First-principles data

We ran DFT (r2SCAN) on a neutral Zn vacancy (4-fold site) in LaZn3Si (space group I4mm) (25-atom cell, from the pure elements) and found that its formation enthalpy is 1.4 eV.
We ran DFT (LDA) on a sheet of AgPbI3 (space group Cmc21) (1 layer) and found that its E_vac − E_VBM is 6.3 eV.
We ran MS1 on a (0001)-oriented hexagonal LaH₃O₃ surface (slab thickness = 9.5 Å) and found that its calculated VBM–CBM gap is 4.4 eV.
We ran hybrid DFT (HSE06) on a N_C⁰ center (site 2 of 2) in Ta₄WC₂N₃ (space group Cm, No. 8) (30-atom cell, chemical potentials of the pure elements) (remark: doubtful: it includes the strain energy of another functional's geometry) and found that its formation enthalpy is -1.9 eV.
We ran DFT (r2SCAN) on HgGa2S2Se2 (space group P1) and found that its calculated maximum gap around the Fermi energy is 1.661 eV and its calculated E_gap (HOMO-LUMO) is 1.661 eV.
We ran hybrid DFT (HSE06) on a (110)-oriented La₅Ag₄Al surface (space group P4/mmm, No. 123) (slab thickness = 10.6 Å) and found that its calculated VBM–CBM gap is 0.0 eV.
When a (111)-oriented YbPt₃ surface (space group Pm-3m, No. 221) (slab thickness = 4.7 Å) is calculated with hybrid DFT (HSE06) (remark: doubtful: it includes the strain energy of another functional's geometry), the γ_surf is 1.2 J m⁻².
When LaInZnTe₃ (space group P2₁/m, No. 11) is calculated with hybrid DFT (HSE06), the mean atomic volume is 36 Å^3/atom.